Computed values

## La2VWN4 (space group Pmma), 2 + 2 superlattice
GGA-PBEsol results
Debye characteristic temperature from elastic data: 535.2 K

## ZnMgS$_2$ (space group P3m1, No. 156), superlattice with 1/1 periodicity
BLYP+U results
Debye characteristic temperature from elastic data: 352.9 K